{"compound": "ordered MoSe0.75Te1.25", "space_group": "#6", "method": "HSE06@PBE", "calculated energy band gap [eV]": 1.1}
{"compound": "ScBiSb2S6", "system": "ultrathin sheet", "method": "PBEsol", "calculated energy band gap [eV]": 0.9}
{"compound": "FeBi", "space_group": "#63", "method": "PBEsol", "remark": "not the ground state", "calculated energy band gap [eV]": 0.0}
{"compound": "TaSnPtS6", "space_group": "#156", "system": "under uniaxial strain of -1% in the [1-100] direction", "method": "PBEsol+SOC", "calculated energy band gap [eV]": 0.0}
{"compound": "MoFeIr2B2", "space_group": "Pmn21", "system": "+2% biaxial strain in the (010) plane", "method": "PBEsol", "calculated energy band gap [eV]": 0.0}
{"compound": "Ba3ZrTi2O9", "space_group": "#123", "method": "PBEsol", "calculated energy band gap [eV]": 1.8}
{"compound": "ordered Ta0.25Nb0.75As0.25P0.75", "space_group": "#8", "system": "under biaxial strain of +1% in the (001) plane", "method": "vdW-DF", "calculated energy band gap [eV]": 0.0}
{"compound": "ordered CsCl0.5Br0.5", "space_group": "#123", "method": "HSE06", "calculated energy band gap [eV]": 5.9}
{"compound": "MoS3", "system": "ultrathin sheet", "method": "PBEsol", "calculated energy band gap [eV]": 0.5}
{"compound": "Heusler YAu2In", "space_group": "Fm-3m", "method": "vdW-DF-C09", "calculated energy band gap [eV]": 0.0}
{"compound": "Pb2ScTaO6", "space_group": "#123", "method": "PBEsol", "calculated energy band gap [eV]": 2.0}
{"compound": "RuRhCo2Al4", "space_group": "#25", "method": "PBE", "calculated energy band gap [eV]": 0.0}
{"compound": "SnGeSi2O8", "space_group": "Imm2", "system": "+2.4% biaxial strain in the (100) plane", "method": "HSE06@PBE", "calculated energy band gap [eV]": 4.0}
{"compound": "GaAl2BN4", "space_group": "#40", "method": "PBE", "calculated energy band gap [eV]": 3.0}
{"compound": "PtSnS", "space_group": "#198", "system": "applied [110]–[001] shear of +2.25%", "method": "HSE06@PBE", "calculated energy band gap [eV]": 1.0}
{"compound": "ZnGeN2", "space_group": "P3m1", "system": "on the lattice of ZnSiN2", "measured": "unstrained ZnGeN2 (orthorhombic, Pna21): band gap 3.3 eV", "method": "PBE+D3(BJ)", "calculated energy band gap [eV]": 0.0}